compound, space group, case, functional, result, observed
Hf3ZrO8, Amm2, -0.8% uniaxial strain along [100], PBE, mean electron mass 0.87 m_e, -
Cs2MnF6, Fm-3m, -, PBEsol, density 4.142 g/cm³; mean distance to the nearest neighbour 2.117 Å; lattice constant a 8.867 Å; mean distance from the Cs site to its 12 nearest neighbours 3.160 Å, "density 4.068 g/cm³ (K2PtCl6 type, X-ray density), a = 8.92 Å (K2PtCl6 type)"
CaMnFeP2, I-4m2, -, PET-OMat-S (machine-learned potential), bulk modulus 83 GPa, -
ZrS2 (zirconium disulfide), P21/c, -, PBEsol, volume 20 Å³/atom, -